DFT results

rev-vdW-DF2 gives a Ti atom occupying a Hf lattice site (15-fold site) in Hf3Co2Si3 (space group Cmcm, orthorhombic) (16.7% Ti-doped) a density of states within about 0.4 eV of the Fermi energy of 0.748 states/eV per atom.
PBE+D3 gives a Cl atom occupying an O lattice site (site 3 of 3) in low-temperature lithium arsenate (sublattice concentration 1/16) (remark: doubtful: it includes the strain energy of another functional's geometry) a substitutional energy of 2.86 eV.
r²SCAN predicts that a Se atom occupying a N lattice site in zincblende aluminum nitride (sublattice concentration 1/16) (remark: doubtful) has a theoretical largest energy gap near the Fermi level of 2.252 eV. Measurements on undoped AlN (zincblende, F-43m) find a band gap of 5.4 eV (indirect).
vdW-DF-C09 gives a Br atom occupying a S lattice site (site 4 of 4) in TaWS4 (space group P-3m1, trigonal) (sublattice concentration 1/24) (remark: doubtful: it includes the strain energy of another functional's geometry) a substitutional energy of -0.04 eV.